{"compound": "Bi3Sb3Se2Te7", "space_group": "P3m1", "system": "S substituting for Te (site 7 of 7), 1 in 21", "method": "rVV10", "substitution energy [eV]": -0.3}
{"compound": "HfGeSiN4", "space_group": "I212121", "system": "Sb substituting for Si, 1 in 4", "method": "optB86b-vdW", "remark": "doubtful: it includes the strain energy of another functional's geometry", "substitution energy [eV]": 5.7}
{"compound": "CaMg2Zn9", "space_group": "C2/m, #12", "system": "zinc-site mercury (Hg_Zn) (site 2 of 3), 1 out of 27", "method": "PET-OMAD-S (machine-learned potential)", "substitution energy [eV]": 0.1}
{"compound": "TaPd", "space_group": "P4/nmm, #129", "system": "palladium-site yttrium (Y_Pd), 1 out of 16", "method": "SG4", "substitution energy [eV]": 2.4}
{"compound": "Y4O", "space_group": "Pm-3m", "system": "Cl substituting for O, 1 in 8", "method": "r²SCAN+D3(BJ)", "substitution energy [eV]": 2.5}
{"compound": "ScCo", "space_group": "Pm-3m, #221", "system": "cobalt-site aluminum (Al_Co), 1 out of 16", "method": "DFT (PBEsol)", "remark": "doubtful", "substitution energy [eV]": 0.2}
{"compound": "SnSi5Ge6", "space_group": "P2, #3", "system": "germanium-site arsenic (As_Ge) (next to 3 Si and 1 Sn), 1 out of 12", "method": "HSE06 hybrid DFT", "remark": "doubtful: it includes the strain energy of another functional's geometry", "substitution energy [eV]": 0.6}
{"compound": "Zr3Ti2S10", "space_group": "P-1, #2", "system": "sulfur-site nitrogen (N_S) (site 3 of 5), 1 out of 20", "method": "r²SCAN+D3(BJ)", "substitution energy [eV]": 1.7}
{"compound": "La2AuGe", "space_group": "P4/mmm, #123", "system": "gold-site platinum (Pt_Au), 1 out of 8", "method": "DFT (PBEsol)", "substitution energy [eV]": -0.4}
{"compound": "PtPd2Al", "space_group": "Fmmm, #69", "system": "aluminum-site lead (Pb_Al), 1 out of 8", "method": "r2SCAN meta-GGA", "substitution energy [eV]": 2.1}
{"compound": "Sr2PdNiAs4", "space_group": "Pm, #6", "system": "palladium-site platinum (Pt_Pd), 1 out of 4", "method": "HSE06 hybrid DFT", "substitution energy [eV]": -0.1}
{"compound": "V3Cu2", "space_group": "I4/mmm", "system": "Pd substituting for Cu, 1 in 10", "method": "DFT-LDA", "remark": "doubtful: it includes the strain energy of another functional's geometry", "substitution energy [eV]": -0.7}
{"compound": "LuTaO4", "space_group": "P2/c, #13", "system": "oxygen-site selenium (Se_O) (4-fold site), 1 out of 16", "method": "DFT (PBEsol)", "substitution energy [eV]": 5.5}
{"compound": "LaCu4P3", "space_group": "P4/mmm", "system": "C substituting for P (4-fold site), 1 in 12", "method": "WC", "remark": "doubtful: it includes the strain energy of another functional's geometry", "substitution energy [eV]": 3.1}
{"compound": "monoclinic InVO4", "space_group": "C2/m, #12", "system": "indium-site thallium (Tl_In) (site 1 of 2), 1 out of 4", "method": "r²SCAN+rVV10", "substitution energy [eV]": 2.9}
{"compound": "orthorhombic MgGeN2", "space_group": "Pna21, #33", "system": "germanium-site iridium (Ir_Ge), 1 out of 8", "method": "mBEEF", "remark": "doubtful: it includes the strain energy of another functional's geometry", "substitution energy [eV]": 5.3}